* hcp yttrium(0001) surface, d$_{slab}$ = 13.9 Å: DFT-LDA work function 2.73 eV; vs measured: Y (P63/mmc): work function 3.07 eV (thermionic)
* (100) tetragonal CeCu2Ge2 surface (space group I4/mmm), 6.2 Å thick: DFT (PBEsol) work function 4.01 eV
* ZrTi2N3 (space group Immm), (010) surface, 8.7 Å film: DFT (PBEsol) work function 2.67 eV
* ordered Hf$_{0.5}$Ti$_{0.5}$Si(010) surface (space group Pmc2$_1$, #26), d$_{slab}$ = 10.2 Å: DFT (PBEsol) work function 3.99 eV
* TiRuAgAl (space group F-43m), (110) surface, 8.9 Å film: DFT (PBEsol) work function 4.53 eV
* PdPtSi$_2$Ti$_2$(100) surface (space group Pmn2$_1$, #31), d$_{slab}$ = 3.8 Å: optB86b-vdW work function 4.66 eV
* TiSi, (100) film, about 13 Å thick, with Al for the outermost Si: DFT (PBEsol) work function 3.40 eV
* L10 CoNi(110) surface, d$_{slab}$ = 6.9 Å: DFT (PBEsol) work function 4.84 eV
* Ni, (111) film, about 10 Å thick: DFT (PBEsol) work function 5.23 eV
* MoReS$_4$ (space group Pmmn, #59), 2D sheet, 2 ML: rev-vdW-DF2 work function 4.42 eV
* hessite (silver(I) telluride), (001)-oriented surface, d$_{slab}$ = 3.8 Å: PBE+D4 (remark: doubtful) work function 3.74 eV
* CuO (copper(II) oxide) (space group P4$_2$/mmc, #131), (101)-oriented surface, d$_{slab}$ = 5.1 Å: DFT (PBEsol) work function 5.84 eV; vs measured: CuO (C2/c): work function 5.34 eV (photoelectric threshold of semiconductor, surface possibly not fully clean)
* NiSi$_2$Zr(100) surface (space group Pmn2$_1$, #31), d$_{slab}$ = 7.7 Å: DFT (PBEsol) work function 4.10 eV
* SSeTa (space group P2$_1$/m, #11), 2D sheet, layer count 1: PBE+D3(BJ) work function 4.85 eV
* Mo$_2$TaW(110) surface (space group Fm$\bar{3}$m, #225), d$_{slab}$ = 9.0 Å: DFT (PBEsol) work function 4.68 eV
* orthorhombic platinum monosilicide(001) surface (space group Pnma, #62), d$_{slab}$ = 9.0 Å: DFT (PBEsol) work function 4.79 eV; vs measured: PtSi (Pnma): work function 4.97 eV
* WGe$_2$ (tungsten digermanide) (space group I4/mmm, #139), (001)-oriented surface, d$_{slab}$ = 4.1 Å: DFT (PBEsol) work function 4.58 eV
* LaNi$_2$P$_2$(100) surface (space group I4/mmm, #139), d$_{slab}$ = 4.0 Å: DFT-LDA work function 3.76 eV
* Ba$_2$O$_3$Pd(100) surface (space group Immm, #71), d$_{slab}$ = 9.7 Å: DFT (PBEsol) work function 2.56 eV
* ordered CoGe$_{0.5}$Si$_{0.5}$(001) surface (space group P2$_1$, #4), d$_{slab}$ = 17.9 Å: r2SCAN meta-GGA work function 4.58 eV
* C$_2$Hf$_3$N(010) surface (space group Immm, #71), d$_{slab}$ = 6.8 Å: AM05 work function 2.99 eV
* LaSbTe(100) surface (space group P4/nmm, #129), d$_{slab}$ = 10.9 Å: DFT-LDA work function 4.55 eV
* B2 CoAl (space group Pm-3m), (110) surface, 10.1 Å film: DFT (PBE) work function 4.86 eV
* full-Heusler Co$_2$MnSi(110) surface, d$_{slab}$ = 5.9 Å: r2SCAN meta-GGA (remark: doubtful) work function 4.64 eV